## rhombohedral Li4BaAs2 (lithium barium arsenide) in R-3m, (11-20) face, 11.1 Å film
GW (G0W0@PBEsol) results
computed band gap Eg: 1.79 eV

## orthorhombic intermetallic VWIr2 in Imma
HISS results
computed band gap Eg: 0.00 eV

## rhombohedral intermetallic Co2NiCu in R3m
hybrid DFT (HSE06) results
computed band gap Eg: 0.00 eV

## monoclinic Sn4Ge6SiC in Cm
DFT (r2SCAN) results
computed band gap Eg: 0.00 eV